Rb2CoPt2Se4 (C2/m) by r2SCAN+rVV10 => average net Bader charge per Rb atom 0.81 e, average net Bader charge per Co atom 0.53 e, average net Bader charge per Pt atom -0.13 e, average net Bader charge per Se atom -0.47 e
Sr2AuZnSn2 (P-6m2) by r2SCAN meta-GGA => average net Bader charge per Sr atom 1.43 e, average net Bader charge per Au atom -1.14 e, average net Bader charge per Zn atom -0.27 e, average net Bader charge per Sn atom -0.73 e
Eu3TcO6 (R-3, no. 148) by r2SCAN meta-GGA => average net Bader charge per Eu atom 1.90 e, average net Bader charge per Tc atom 2.11 e, average net Bader charge per O atom -1.30 e
CuZn2SeO6 (C2/c, no. 15) by r2SCAN+U => average net Bader charge per Cu atom 1.25 e, average net Bader charge per Zn atom 1.38 e, average net Bader charge per Se atom 2.90 e, average net Bader charge per O atom -1.15 e
Ca2YRhO6 (P21/c, no. 14) by r2SCAN meta-GGA => average net Bader charge per Ca atom 1.60 e, average net Bader charge per Y atom 2.18 e, average net Bader charge per Rh atom 1.85 e, average net Bader charge per O atom -1.21 e
Mo5Cr4 (I4/mmm) by r2SCAN meta-GGA => average net Bader charge per Mo atom -0.15 e, average net Bader charge per Cr atom 0.19 e
Sr3RhAmO6 (R-3c, no. 167) by r2SCAN meta-GGA => average net Bader charge per Sr atom 1.58 e, average net Bader charge per Rh atom 1.19 e, average net Bader charge per Am atom 1.85 e, average net Bader charge per O atom -1.30 e
CsCu4Cl7 (Pmn21, no. 31) by r2SCAN+U+rVV10 => average net Bader charge per Cs atom 0.89 e, average net Bader charge per Cu atom 0.82 e, average net Bader charge per Cl atom -0.59 e
BiCdO3 (R3, no. 146) by r2SCAN meta-GGA => average net Bader charge per Bi atom 2.24 e, average net Bader charge per Cd atom 1.33 e, average net Bader charge per O atom -1.19 e
La2SnSb4 (P-4m2, no. 115) by r2SCAN+rVV10 => average net Bader charge per La atom 1.49 e, average net Bader charge per Sn atom 0.20 e, average net Bader charge per Sb atom -0.79 e
Rb3Fe(PO4)2 (C2/m) by r2SCAN+U => average net Bader charge per Rb atom 0.87 e, average net Bader charge per Fe atom 2.08 e, average net Bader charge per P atom 3.86 e, average net Bader charge per O atom -1.55 e
MgZnGa2 (Cmcm) by r2SCAN meta-GGA => average net Bader charge per Mg atom 1.56 e, average net Bader charge per Zn atom -0.37 e, average net Bader charge per Ga atom -0.59 e
Ti2AlGe3 (Amm2, no. 38) by r2SCAN meta-GGA => average net Bader charge per Ti atom 1.22 e, average net Bader charge per Al atom 1.01 e, average net Bader charge per Ge atom -1.15 e
Ce2Ni5C3 (P4/mbm, no. 127) by r2SCAN meta-GGA => average net Bader charge per Ce atom 1.57 e, average net Bader charge per Ni atom -0.06 e, average net Bader charge per C atom -0.94 e
Mg6Ni2Sn (Immm, no. 71) by r2SCAN meta-GGA => average net Bader charge per Mg atom 1.42 e, average net Bader charge per Ni atom -2.94 e, average net Bader charge per Sn atom -2.62 e
Ti6MoAl (R-3m, no. 166) by r2SCAN meta-GGA => average net Bader charge per Ti atom 0.63 e, average net Bader charge per Mo atom -2.35 e, average net Bader charge per Al atom -1.41 e
Cs6CaCl8 (R-3, no. 148) by r2SCAN+rVV10 => average net Bader charge per Cs atom 0.85 e, average net Bader charge per Ca atom 1.60 e, average net Bader charge per Cl atom -0.84 e
Rh5Zn3 (Cmmm, no. 65) by r2SCAN meta-GGA => average net Bader charge per Rh atom -0.29 e, average net Bader charge per Zn atom 0.48 e
Gd2Cu2O2TeSe (P4mm) by r2SCAN meta-GGA => average net Bader charge per Gd atom 2.05 e, average net Bader charge per Cu atom 0.29 e, average net Bader charge per O atom -1.37 e, average net Bader charge per Te atom -0.91 e, average net Bader charge per Se atom -1.04 e
Pd12Bi3Sb (P4/mmm) by r2SCAN meta-GGA => average net Bader charge per Pd atom -0.21 e, average net Bader charge per Bi atom 0.63 e, average net Bader charge per Sb atom 0.62 e
CoBe (Pm-3m) by r2SCAN meta-GGA => average net Bader charge per Co atom -1.56 e, average net Bader charge per Be atom 1.56 e
RbGd2CuS4 (Cmcm, no. 63) by r2SCAN meta-GGA => average net Bader charge per Rb atom 0.81 e, average net Bader charge per Gd atom 1.92 e, average net Bader charge per Cu atom 0.46 e, average net Bader charge per S atom -1.28 e
Ta4BTe8 (Pbam, no. 55) by r2SCAN+rVV10 => average net Bader charge per Ta atom 1.33 e, average net Bader charge per B atom -1.85 e, average net Bader charge per Te atom -0.44 e
Mn2AuC (R-3m, no. 166) by r2SCAN meta-GGA => average net Bader charge per Mn atom 1.03 e, average net Bader charge per Au atom -0.65 e, average net Bader charge per C atom -1.41 e